First-principles data

Formula  Space group  System  Functional  Remark  Result
YCI  C2/m  r2SCAN structure, axes b < a < c  r²SCAN with spin–orbit coupling  without dispersion, so weakly bound layers or chains may lie too far apart  v_F (Fermi-surface average) 5.52 ×10⁵ m/s
ligand redistribution YCl3(g) + BH3(g) → YHCl2(g) + BH2Cl(g)  -  -  collision-limit rate theory on PW6B95-D3(BJ)//ωB97X-D3(BJ)  not checked against measurements; no saddle was found, and the real rate may be far lower; the pair may be trapped as a complex  log10 of the upper-bound bimolecular rate constant in cm³/(molecule·s) at 100 °C (high-pressure limit) -26.4; log10 of the upper-bound bimolecular rate constant in cm³/(molecule·s) at 200 °C (high-pressure limit) -22.4; log10 of the upper-bound bimolecular rate constant in cm³/(molecule·s) at 300 °C (high-pressure limit) -19.8; log10 of the upper-bound bimolecular rate constant in cm³/(molecule·s) at 400 °C (high-pressure limit) -17.9
fourth transition state in the aqueous cleavage of the Ge-O bond of GeF3-OGe(OH)3 (a cluster model of GeO2) by H3PO4  -  3 further explicit waters, etchant at 1 mol/L, associative path; at this point: Ge-O breaks  ωB97M-V/SMD//B3LYP-D4  -  WBI of the Ge–O bond to the leaving group 0.13; charge of the central Ge in Knizia's intrinsic atomic orbital scheme 1.83 e; IAO partial charge of the leaving oxygen atom -0.79 e
the gas-phase reaction PI3 + H2O → PI2(OH) + HI  -  -  ωB97M(2)//PBE0-D3(BJ)  not checked against measurements  ΔrH(298 K) 0.6 kJ mol⁻¹
C-type yttrium oxide  -  v_Y-Ti_Y pair, in the lowest form on its migration path  DFT-r2SCAN  a rival form or path lies close; not checked against measurements  relaxation volume ΔV_rel of the -2 charge state, Fermi energy at the valence band edge -3.6 Å3; ΔV_rel (q = -2, E_F = E_C) -12.3 Å3
gas-phase reaction BMe2(NHEt) → BMe2(NH2) + C2H4  -  -  r²SCAN-D4//PBE0-D3(BJ)  not checked against measurements  ΔH‡ (298 K), one step 340.8 kJ mol⁻¹
a-SiCN:H with 39 at.% H (modeled as Si36N22C28H54)  -  reaction Si-CH3 + HBr → Si-Br + CH4 of one molecule with one Si-CH3 bond, at one 1.87 Å bond picked as typical, with the attacked Si bonded to 1 H and 3 C, and the leaving C to 3 H and 1 Si at angles of 105°, 113° and 114° to the bond  r²SCAN+rVV10  barely checked against measurements; the glass is a bond-switching model; probably about 0.2 eV too low, to judge by coupled cluster on molecules; a higher saddle may lie on the way  barrier height ΔE‡ relative to the infinitely separated molecule and glass 0.94 eV; E_a (from the molecule's lowest state next to the bond) 1.09 eV
CHCHCHCCCH* → CHCHCHCC* + CH* on the Si-terminated (10-11) surface of hexagonal MoSi2  -  -  optB88-vdW//rev-vdW-DF2  not checked against measurements  surface reaction energy ΔE, each adsorbate in its own cell -0.26 eV